Formula  Case  Method  Remark  ΔE‡ relative to the separated reactants [eV]  Barrier height measured from the adsorbed state [eV]
amorphous SiO2 with 4.1 OH per nm²  reaction [C2H3O2]* + Ru(chd)(CO)3 → [C2H3O2]Ru(chd)(CO)2* + CO (Ru(chd)(CO)3 = tricarbonyl(1,3-cyclohexadiene)ruthenium) at a full inhibitor layer of acetic acid (bound by AcOH + OH* → C2H3O2* + H2O; 3.4 per nm²), 1.45 nm² cell  optB88-vdW//r2SCAN+rVV10  not checked against measurements; from a constrained structure, not a true saddle; one patch of a glass that a learned potential made; the slab has a lower form  0.76  1.70